Simulation summary

Cd3SCl4 in P3m1 | PBE+D3 | formation energy: -1.0 eV/atom
SrPdN in P4/mmm | DFT-r2SCAN | formation energy: -0.6 eV/atom
SrBeSiO4 in I-4 | r2SCAN+rVV10 | formation energy: -3.2 eV/atom
TlYTe2 in R-3m | r2SCAN+rVV10 | wavenumber of the lowest optical phonon at the Γ point: 46 cm^-1 | highest zone-centre vibrational frequency including the LO shift: 195 cm^-1